{"compound": "trigonal Ti₃CN₂", "space_group": "No. 164", "system": "(101̄0) slab, d_slab = 7.9 Å", "method": "GGA-PBE", "E_surf [J/m^2]": 2.94}
{"compound": "Ag3As", "space_group": "P63/mmc", "system": "(0001) surface, 4.8 Å film", "method": "RPBE", "remark": "doubtful: it includes the strain energy of another functional's geometry", "E_surf [J/m^2]": 0.41}
{"compound": "Hf5ZrN6", "space_group": "C2/m", "system": "(100) surface, 14.5 Å film", "method": "PET-OMAD-S (machine-learned potential)", "E_surf [J/m^2]": 2.82}
{"compound": "monoclinic NbMo₅", "space_group": "No. 10", "system": "(100) slab, d_slab = 8.3 Å", "method": "GGA-PBEsol", "remark": "doubtful: it includes the strain energy of another functional's geometry", "E_surf [J/m^2]": 3.56}
{"compound": "rhombohedral LaAlO3", "space_group": "R-3c", "system": "(11-20) surface, 8.0 Å film", "method": "r²SCAN", "E_surf [J/m^2]": 1.49}
{"compound": "monoclinic Al₄GeO₈", "space_group": "No. 12", "system": "(001) slab, d_slab = 7.6 Å", "method": "PBE+D3", "remark": "doubtful: it includes the strain energy of another functional's geometry", "E_surf [J/m^2]": 1.84}
{"compound": "beta-brass (CuZn)", "space_group": "Pm-3m", "system": "(110) surface, 6.3 Å film", "method": "GGA-PBE", "E_surf [J/m^2]": 1.09}
{"compound": "orthorhombic NbW", "space_group": "No. 67", "system": "(010) slab, d_slab = 9.1 Å", "method": "SevenNet-l3i5 (machine-learned potential)", "E_surf [J/m^2]": 2.70}
{"compound": "orthorhombic NiFe", "space_group": "No. 66", "system": "(001) slab, d_slab = 3.7 Å", "method": "EAM (force field)", "E_surf [J/m^2]": 1.85}
{"compound": "orthorhombic Ga₂AlSb₃", "space_group": "No. 44", "system": "(010) slab, d_slab = 19.5 Å", "method": "GGA-PBE", "remark": "doubtful: it includes the strain energy of another functional's geometry", "E_surf [J/m^2]": 0.46}
{"compound": "Ga2AlP3", "space_group": "I-4m2", "system": "(100) surface, 3.9 Å film", "method": "PBEsol+D3(BJ)", "remark": "doubtful: it includes the strain energy of another functional's geometry", "E_surf [J/m^2]": 1.00}
{"compound": "LiBGeO4", "space_group": "I-4", "system": "(100) surface, 11.3 Å film", "method": "r²SCAN", "E_surf [J/m^2]": 1.69}
{"compound": "CoCuSi2", "space_group": "Pmc21", "system": "(010) surface, 17.0 Å film", "method": "PET-OMat-S (machine-learned potential)", "E_surf [J/m^2]": 1.46}
{"compound": "MoSi2-type Ti2Pd", "space_group": "I4/mmm", "system": "(100) surface, 6.2 Å film", "method": "AM05", "remark": "doubtful: it includes the strain energy of another functional's geometry", "E_surf [J/m^2]": 2.35}
{"compound": "rock-salt TaC", "system": "(001) slab, d_slab = 4.4 Å", "method": "CHGNet 0.3.0 (machine-learned potential)", "E_surf [J/m^2]": 0.77, "experimental value": "TaC (phase not stated): mean surface energy 1.29 J/m² (1373 K)"}
{"compound": "rhombohedral Li₄SrP₂", "space_group": "No. 166", "system": "(101̄0) slab, d_slab = 3.7 Å", "method": "PET-OMAD-S (machine-learned potential)", "E_surf [J/m^2]": 0.85}
{"compound": "trigonal TaMoN₂", "space_group": "No. 156", "system": "(112̄0) slab, d_slab = 4.6 Å", "method": "r²SCAN", "remark": "doubtful: it includes the strain energy of another functional's geometry", "E_surf [J/m^2]": 1.25}
{"compound": "BaSrCa8", "space_group": "P4/m", "system": "(110) surface, 18.6 Å film", "method": "PET-OMAD-S (machine-learned potential)", "E_surf [J/m^2]": 0.49}
{"compound": "tetragonal HgCd₂SeTe₂", "space_group": "No. 119", "system": "(100) slab, d_slab = 6.9 Å", "method": "GGA-PBE", "E_surf [J/m^2]": 0.20}
{"compound": "trigonal ordered Mg₀.₅Cd₀.₅Te", "space_group": "No. 156", "system": "(112̄0) slab, d_slab = 4.5 Å", "method": "GGA-PBE", "remark": "doubtful: it includes the strain energy of another functional's geometry", "E_surf [J/m^2]": 0.23}
{"compound": "orthorhombic TiSiO₄", "space_group": "No. 65", "system": "(010) slab, d_slab = 15.6 Å", "method": "SCAN", "remark": "doubtful: it includes the strain energy of another functional's geometry", "E_surf [J/m^2]": 1.32}
{"compound": "Al2PAs", "space_group": "R3m", "system": "(11-20) surface, 6.0 Å film", "method": "PET-OMAD-S (machine-learned potential)", "E_surf [J/m^2]": 0.93}
{"compound": "insizwaite (PtBi₂)", "system": "(001) slab, d_slab = 10.1 Å", "method": "GGA-PBEsol", "E_surf [J/m^2]": 0.62}
{"compound": "tetragonal HfO₂", "space_group": "No. 137", "system": "(100) slab, d_slab = 7.1 Å", "method": "GGA-PBEsol", "E_surf [J/m^2]": 1.21}